Computed values

rev-vdW-DF2 predicts that the bond-breaking step NH<sub>3</sub>* → NH<sub>2</sub>* + hydrogen adatom on molybdenum (110) with a preadsorbed CO density of 7.1 nm⁻² (1.12 nm² surface supercell) (remark: not checked against measurements) has a reaction energy E<sub>rxn</sub>, non-interacting separate adsorbates of -0.34 eV.
RPBE//rev-vdW-DF2 gives the reaction ring-C6* → chain-C6* on Ru(0001) (chain-C6: a chain of bare carbon atoms, ring-C6: a ring of bare carbon atoms) (remark: not checked against measurements) a reaction energy E<sub>rxn</sub>, non-interacting separate adsorbates of -0.53 eV.